DFT results

DFT (r2SCAN) run on In2Si2TeS5 in Cm (remark: doubtful: it includes the strain energy of another functional's geometry) finished: excess enthalpy over a mechanical mixture of P-31m InSiTe3 and P-31m InSiS3 = 15.13 meV atom⁻¹